Computed values

* tetragonal (P42/nmc) Hf0.5Zr0.5O2 with Zn on 3.12% of the cation sites and compensating vacancies on 1.56% of the O sites, clamped to the polar phase's (111) plane at +2% biaxial strain, in its own lowest orientation, one quasi-random Zr16Hf15ZnO63 cell: DFT-r2SCAN (remark: the same calculation in r2SCAN+rVV10 missed its lab check; the tetragonal cell is distorted, and is tetragonal only on average) energy referenced to the polar Pca21 film 10.9 meV per formula unit